Computed values

According to HSE06+D3(BJ), S_O near the a-HfO2/monolayer WS2 interface (distance to interface 1 = 0.7 Å, in a-HfO2, Hf coordination number 2) (remark: one site in one model; shallow levels aren't counted) has a lowest-energy charge state when the Fermi level lies at the monolayer WS2 valence-band edge of 2 e and a net charge of the most stable defect state when the Fermi level is aligned with the CBM of the WS2 monolayer of 0.00 e.